Calculations on TaZnAl2 in I4/mmm with PBEsol+SOC yield a density of states N(E) averaged over approximately E_F ± 0.2 eV of 0.395 states/eV per atom and an avg. Fermi velocity v_F of 4.708 10⁵ m/s.
Calculations on Al5PAs2Sb2 in #44 with PET-OMat-S (machine-learned potential) yield a K_0 of 61 GPa.
Calculations on NbRh5 in #65 with GGA-PBEsol yield a K_0 of 281 GPa.
With HSE06, we obtain for YLiSTe in #166 a ρ of 4.266 g/cm³, a mean nearest-neighbour distance of 2.728 angstrom, a lattice parameter a of 4.505 angstrom, a unit-cell parameter c of 33.95 angstrom and an average of the 4 shortest interatomic distances from the Li site of 2.773 angstrom.
With HSE06, we obtain for KIF2 in #194 (+3% (10-10) biaxial strain, out-of-plane dimension fixed) a mean nearest-neighbour distance of 2.284 angstrom, a minimum first-shell coordination distance d_min of K of 2.801 angstrom and a longest K–neighbour distance in the first coordination sphere of 2.846 angstrom.
Calculations on Al2B3N5 in #119 (under 2 GPa pressure) with PET-OMat-S (machine-learned potential) (remark: without LO-TO splitting) yield a maximum zone-center phonon frequency (no LO-TO splitting) of 1103 cm^-1.
With r²SCAN, we obtain for Rh3PtGa2 in #10 ((001) biaxial strain, ε = +2%) a longest Pt–neighbour distance in the first coordination sphere of 2.908 angstrom and an ε_zz (z normal to the (001) plane) of -1.651 %.
Calculations on YScCu2Ga2 in #164 (under 3 GPa pressure) with vdW-DF3-opt1 yield a volume per atom of 16.8 Å³/atom.
Calculations on LaAgMgAl4 in #123 with GGA-PBEsol yield a K_0 of 68 GPa.
With r2SCAN+rVV10+SOC, we obtain for ZrSn2Se4Te2 in #156 a calculated electronic band gap of 0.00 eV.
Calculations on SrTa2Si2C in P4/mmm (on the lattice of SrMo2Si2C) with rVV10 yield a density of states N(E) averaged over approximately E_F ± 0.2 eV of 0.446 states/eV per atom.
Calculations on cinnabar-type mercury selenide ((11-20) biaxial strain, ε = +1.5%) with LDA yield a lowest Γ-point phonon frequency excluding acoustic modes (imaginary reported as negative) of 26.13 cm^-1.
With WC, we obtain for YAu3Ge in #99 a density of states N(E) averaged over approximately E_F ± 0.2 eV of 0.445 states/eV per atom.
Calculations on PtAg3 in #221 (under 8 GPa pressure) with HSE06 yield a volume per atom of 15.9 Å³/atom.
Calculations on Ti2W2CN in #44 with LDA yield a volume per atom of 11.9 Å³/atom.
Calculations on Cd2STe in #115 (under uniaxial strain of +3.6% in the [100] direction, other dimensions fixed) with r²SCAN yield a calculated direct gap E_g,dir of 0.786 eV.
Calculations on AgIn4AlSe8 in #111 with PET-OMAD-S (machine-learned potential) yield an elastic stiffness constant C44 of 18.23 GPa, a Poisson's ratio (Voigt–Reuss–Hill average) of 0.272, a polycrystalline longitudinal elastic wave velocity v_l of 2.999 km/s, a transverse wave speed c_T in a polycrystalline solid of 1.679 km/s and a Debye temperature from elastic constants of 184.7 K.
Calculations on Mn2CoZn in #99 with r²SCAN yield a density of states N(E) averaged over approximately E_F ± 0.2 eV of 0.743 states/eV per atom, an avg. Fermi velocity v_F of 2.688 10⁵ m/s, a DOS spin polarization near E_F of -49.41 % and a maximum local spin moment of 3.960 μ_B.
With r²SCAN, we obtain for AgCuAl2S4 in #121 a CBM effective mass of 0.25 m₀.
Calculations on Zr4Au3In in #123 with LDA yield a volume per atom of 18.9 Å³/atom.
With GGA-PBEsol, we obtain for Ta3NbAu in #8 a polycrystalline longitudinal elastic wave velocity v_l of 4.289 km/s, a transverse wave speed c_T in a polycrystalline solid of 2.025 km/s and a Debye temperature from elastic constants of 261.3 K.
Calculations on LaScS2 in #160 with AM05 yield a calculated electronic band gap of 0.00 eV.
Calculations on MgZr in P4/nmm with LAK (remark: doubtful: it relaxed to a cell whose proportions differ from the given one's by over 8%) yield a calculated electronic band gap of 0.00 eV.
Calculations on Sc2PdAg in #123 with r²SCAN yield a density of states N(E) averaged over approximately E_F ± 0.2 eV of 0.753 states/eV per atom, an avg. Fermi velocity v_F of 5.076 10⁵ m/s, an isotropically averaged Drude plasma energy of 6.102 eV, a ħω_p,ab of 6.140 eV, a ħω_p,c of 6.025 eV and an orientationally averaged ρλ figure of merit of 8.089 10⁻¹⁶ Ω m².